{"formula": "(H3O)In(HPO3)2", "sg": "P63mc", "xc": "r2SCAN+rVV10", "mean Bader basin volume (In) [Å³]": 10.9, "mean Bader basin volume (H) [Å³]": 4.5, "mean Bader basin volume (P) [Å³]": 3.7, "mean Bader basin volume (O) [Å³]": 16.6}
{"formula": "BaPd2In", "sg": "P6_3/mmc, hexagonal", "xc": "r2SCAN meta-GGA", "mean Bader basin volume (Ba) [Å³]": 29.5, "mean Bader basin volume (Pd) [Å³]": 25.0, "mean Bader basin volume (In) [Å³]": 24.7}
{"formula": "Y2Cr4Zn3C3", "sg": "C2/c, monoclinic", "xc": "r2SCAN meta-GGA", "mean Bader basin volume (Y) [Å³]": 14.2, "mean Bader basin volume (Cr) [Å³]": 11.0, "mean Bader basin volume (Zn) [Å³]": 18.7, "mean Bader basin volume (C) [Å³]": 11.8}
{"formula": "ZrNbSnC", "sg": "P-3m1", "xc": "r2SCAN meta-GGA", "mean Bader basin volume (Zr) [Å³]": 14.0, "mean Bader basin volume (Nb) [Å³]": 14.1, "mean Bader basin volume (Sn) [Å³]": 26.5, "mean Bader basin volume (C) [Å³]": 13.3}